an O vacancy with added NH near the interface of Al2SiO5 on GaN(0001), 0.8 Å into the amorphous Al2SiO5 from interface 1, the Ga face, (0001), of GaN against Al2SiO5
functional: r²SCAN
remark: one site in one model; a lower structure may be missing; not checked against measurements
energy of the passivation reaction with N2 and H2 molecules as atom reservoirs, Fermi level at the mid-gap of GaN, exothermic < 0: -0.78 eV
passivation reaction energy (negative if exothermic) from NH3, releasing H2 (Fermi level at mid-gap of GaN): 0.21 eV

a regular Si-Si bond with added NH near the interface of Si4O5N2 on Si(001), 0.1 Å into the amorphous Si4O5N2 from interface 2
functional: r²SCAN
remark: one site in one model; a lower state of another sort isn't counted; a lower structure may be missing; the passivant doesn't stay bonded at the defect; the defect moves or rebonds away from this site; not checked against measurements
ΔE_rxn for passivation against N2 and H2 molecules at a mid-gap E_F of Si (negative exothermic): -1.37 eV
reaction energy of passivation by NH3 with H2 released (negative if exothermic), E_F at mid-gap of Si: -0.38 eV